Within PET-OMat-S (machine-learned potential), Ag7Cu (Fmmm) (remark: without LO-TO splitting) is found to have a highest zone-center phonon frequency of 167 cm⁻¹. Within HSE06+D3, C6H8B2O4 (P-1) (remark: doubtful) is found to have a hole mass (harmonic mean over directions) of 1.587 m_e. ordered PbSe0.5Te0.5 (Imma) was studied in HSE06, where its volume equals 32 Å³ per atom. FeCSi (C2/m) was studied in r2SCAN (remark: not the ground state), where its net magnetic moment equals 0.2 μB per atom. SnGa4Te7 (Pc) was studied in HSE06, where its calculated smallest direct gap equals 1.789 eV and its hole mass (harmonic mean over directions) equals 0.478 m_e. Within MACE-MPA-0 (machine-learned potential), Y3ScAl4O12 (Pm) is found to have a shear modulus (Hill average) of 111.1 GPa, a Young's modulus (Hill average) of 279.3 GPa, a Poisson's ratio (Hill average) of 0.257, a longitudinal speed of sound in a polycrystal of 8.286 km/s, a transverse speed of sound in a polycrystal of 4.741 km/s and an elastic Debye temperature of 721.5 K. Within CAM-B3LYP, NaMg2AlSeS3 (Cm) (biaxial ε_∥ = -2%, (010) plane) is found to have a calculated smallest direct gap of 7.081 eV. Sc3SnN2 (P6_3/mmc) (at 6 GPa) was studied in r2SCAN, where its density of states within about 0.4 eV of the Fermi level equals 0.229 states/eV per atom. Within PBEsol, Hg2Be4SeTe5 (P3m1) is found to have a formation energy of -0.2 eV per atom. Within rev-vdW-DF2, BiAs2InSe2Te4 (Pm) (biaxial ε_∥ = -1.5%, (001) plane) is found to have a calculated band gap of 0.0 eV. Within HISS, PtCo3Pd (Imm2) (in the FeCo3Pd lattice) is found to have a net magnetic moment of 1.4 μB per atom. Cs2AlGaC4O12 (P-1) (+2% uniaxial strain along [100]) was studied in PET-OMat-S (machine-learned potential), where its volume equals 14 Å³ per atom. Within r²SCAN+rVV10, HgZn6S7 (R3m) is found to have a calculated band gap of 1.3 eV. ordered PbSe0.5S0.5 (P4/mmm) (shear strain of +4.5% between the [001] and [110] directions) was studied in AM05, where its energy relative to the unstrained cell equals 3.216 meV/atom and its shear stress equals 0.837 GPa. Within PBEsol, MoWIr4Si2 (P4/mmm) is found to have a volume of 14 Å³ per atom. Fe2GaSi (P4/mmm) was studied in vdW-DF2, where its net magnetic moment equals 0.0 μB per atom.